DFT results

PET-OMat-S (machine-learned potential) gives a neutral Ni_Ru center in tetragonal WRuNi2 (space group #123) (32-atom supercell, referenced to the pure elements) a defect formation energy of 0.29 eV.

PBEsol gives the (110) surface plane of cubic TaMo3 (space group #225) (8.9 Å thick layer) (remark: doubtful) a density of states within about 0.2 eV of the Fermi level of 0.746 states/eV per atom.

HSE06 predicts that a Hf_Sn center in L12 Ni3Sn (sublattice concentration 1/8) (remark: doubtful: it includes the strain energy of another functional's geometry) has a substitution energy of -1.29 eV.

LDA gives a neutral In vacancy in Ni3InSnS2 (space group R-3m) (28-atom cell, from the pure elements) (remark: doubtful: it includes the strain energy of another functional's geometry) a defect formation energy of 1.97 eV.

HSE12s predicts that the (010) surface plane of monoclinic SrTaF7 (space group #11) (7.2 Å thick layer) has a computed smallest direct gap of 8.608 eV.

vdW-DF-cx predicts that the (100) surface plane of tetragonal PdAu4Ag3 (space group #139) (6.1 Å thick layer) has a density of states within about 0.2 eV of the Fermi level of 0.304 states/eV per atom.

rVV10 predicts that a (001) film of CaRhSn2 (about 15 Å thick, with Ga for the outermost Sn) has a work function of 4.19 eV.

PBEsol gives monoclinic AuSbTe (space group #15) a computed smallest direct gap of 0.467 eV.